Calculated properties

With r2SCAN+D3(BJ), we obtain for C10H12P2O4 (P-1) (at p = 2 GPa) a computed direct band gap of 3.629 eV.
When unstrained In2S3 (β, tetragonal, spinel type, I41/amd) is measured, the smallest direct gap is 2.03 eV. Calculations on In2S3 (Cc) (uniaxial strain ∥ [010]: -4.5%) with HSE yield a computed direct band gap of 2.749 eV, an orientationally averaged effective hole mass (harmonic average) of 1.180 m₀, an energy relative to the unstrained structure of 3.767 meV/atom and a tension-positive uniaxial stress of -0.927 GPa.
Measurements on unstrained Y2O3 (cubic, Ia-3) find a band gap of 5.6 eV. With HSE, we obtain for Gd2S3-type Y2O3 (uniaxial strain ∥ [010]: -1%) a computed direct band gap of 4.323 eV, an energy relative to the unstrained structure of 1.344 meV/atom and a tension-positive uniaxial stress of -3.173 GPa.
Calculations on Lu2Ba2O5 (Ima2) with HSE yield a computed direct band gap of 3.813 eV.
With HSE, we obtain for ZrGeO4 (C2/m) a computed direct band gap of 5.697 eV and a median optical transition energy of 10.81 eV.
Calculations on NaClF6 (R-3) with DD-r2SCANH yield a computed direct band gap of 6.251 eV and a median optical transition energy of 9.980 eV.
Calculations on MgHF (Pmn2_1) with B1WC yield a computed direct band gap of 6.191 eV and a median optical transition energy of 10.30 eV.
With rVV10, we obtain for C4H10N2O4 (Pccn) (-1% biaxial strain in the (010) plane) a computed direct band gap of 4.936 eV.
With HSE, we obtain for BePb2SSe2 (I4mm) a computed direct band gap of 0.944 eV.
Measurements on unstrained CdCu2SiS4 (orthorhombic, Pmn21) find a band gap of 2.45 eV. Calculations on wurtzite-stannite CdCu2SiS4 (biaxially strained by +1.5% in the (010) plane) with r²SCAN yield a computed direct band gap of 1.314 eV.
With HSE, we obtain for PdNiK4S4 (C2/m) a computed direct band gap of 2.823 eV.
With HSE06+D3, we obtain for C16H12Te2 (P2_1/c) a computed direct band gap of 1.779 eV and an orientationally averaged effective hole mass (harmonic average) of 2.713 m₀.
Calculations on ScBiO4 (Cmmm) (at 4 GPa) with DSH yield a computed direct band gap of 2.998 eV.
Calculations on RbCuWO4 (I-4) (-1.5% biaxial strain in the (001) plane) with r²SCAN yield a computed direct band gap of 1.953 eV.
Calculations on SbH3 (Ama2) with HSE06+D3(BJ) yield a computed direct band gap of 3.702 eV.
With M05, we obtain for Mg3BeS2Se2 (R3m) (ε_biax = -2.25% in the (10-10) plane, all other strains zero) a computed direct band gap of 5.015 eV.